Computed values

crystal & case & functional & remark & result \\
\hline
Si$_{0.5}$Ge$_{0.5}$(100)-(2×1) with one H on each dimer atom, then H replaced by Cl at 4.9 per nm² & recoil ejection of GeCl from the surface, kick along the outward surface normal applied to GeCl as a unit, 2 Ge-Ge and 1 Ge-Si surface bonds, Ge 2.06 Å beneath the topmost atom, 1.22 nm² supercell, T = 0 K & r2SCAN & Bader's method divides the host's own bonds unreliably & Bader charge of the kicked Ge (before the kick) 0.39 e; mean Bader charge of the Ge bonded to it (before the kick) -0.20 e; mean Bader charge of the Si bonded to it (before the kick) 0.85 e \\
bromine-modified germanium (100) (starting surface: clean, p(2×2) asymmetric dimers, amount added: 12.5 atoms/nm²) & recoil ejection of GeBr2 from the surface, whole GeBr$_{2}$ group kicked along the outward surface normal, 2 Ge–Ge bonds to the surface, group's Ge atom 1.57 Å below the topmost atom, 1.28 nm² cell, 0 K & r2SCAN & Bader's method divides the host's own bonds unreliably & Bader charge of the kicked Ge (before the kick) 0.79 e; mean Bader charge of the Ge bonded to it (before the kick) 0.58 e \\